Simulation summary

α-cristobalite SiO2(101) with 4.9 single silanols per nm², etch step (*O)SiF3 + COF2(g) → *OCOF + SiF4(g) (COF2 breaking the last Si-O back bond; once the site has reacted with 2 HF), 1.63 nm² cell by r2SCAN+rVV10 -> Si-F distance at the transition state (a bond that the reaction forms) 1.85 Å, O-C distance at the transition state (a bond that the reaction forms) 1.86 Å, scissile F–C bond length in the transition structure 1.63 Å, scissile Si–O bond length in the transition structure 1.78 Å, lower-bound value of the transition structure's imaginary frequency 292 1/cm
(100) silicon with a 2×1 dimer reconstruction and every dimer atom singly H-terminated, etch step (*Si)2(*SiH)SiBr + HF(g) → (*Si)2SiBrF + *SiH2 (HF breaking the Si-Si dimer bond), 1.18 nm² slab model by r2SCAN+rVV10 -> Si-F distance at the transition state (a bond that the reaction forms) 2.00 Å, Si-H distance at the transition state (a bond that the reaction forms) 1.87 Å, scissile F–H bond length in the transition structure 1.09 Å, TS bond distance of the Si–Si bond cleaved in the reaction 2.94 Å, lower-bound value of the transition structure's imaginary frequency 672 1/cm